Calculated properties

formula	case	method	remark	result
the reaction SiBrI2* → SiBrI* + I* on Si-terminated hexagonal MoSi2(10-11)	-	optB88-vdW//rev-vdW-DF2	not checked against measurements; the surface itself rearranges	reaction energy with each species adsorbed separately -0.88 eV
IrF adsorbed on Ir(111) precovered with 7.8 O per nm²	1.03 nm² cell	r2SCAN+rVV10//rev-vdW-DF2	the same calculation in rev-vdW-DF2 missed its lab check on clean surfaces	formation energy referenced to solid Ir and gas-phase HF and H2 1.72 eV; ΔE_ads relative to the clean surface (positive = weaker adsorption) 1.07 eV
the aqueous equilibrium [Ru(H2O)6]³⁺ + C4H4NO2⁻ ⇌ [Ru(C4H4NO2)(H2O)5]²⁺ + H2O	ligand, in any protonation state: succinimidate	ωB97M-V/C-PCM//B3LYP-D4 with no outer waters	the same calculation in ωB97M-V/SMD missed its lab check	common logarithm of the equilibrium binding constant at 25 °C 34.0
reaction Ti(cyclo[CCHCHCHCH])(Cp)* → Ti(Cp)* + cyclo[CCHCHCHCH]* on Al-terminated Al3Ti(110)	-	harmonic transition-state theory on rev-vdW-DF2	this method missed its lab check on barriers	log10 kf(200 °C) in s⁻¹ 7.2; log10 kf(300 °C) in s⁻¹ 8.3; log10 kf(400 °C) in s⁻¹ 9.0; common logarithm of the rate constant of the back reaction in s⁻¹ per site, at 300 °C and unit coverages 10.8